Computed values

Compound  Space group  System  Functional  Result
Cr3Si-type Nb3Pt  -  platinum-site iron, 25% Fe-doped  PBE  density of states within about 0.4 eV of the Fermi level 0.935 states/eV per atom; spin polarisation near the Fermi level 6.75 %; net spin moment of the cell 0.730 μB; largest spin moment on one atom 1.156 μB
WRu  P-6m2  neutral tungsten on the ruthenium site, 36-site supercell  RPBE  density of states within about 0.4 eV of the Fermi level 0.920 states/eV per atom